AuRh (P4/mmm) | LDA+SOC (remark: doubtful: it includes the strain energy of another functional's geometry) | enthalpy of mixing ΔH_mix with respect to pure Fm3̄m gold and Fm3̄m rhodium 224.2 meV/atom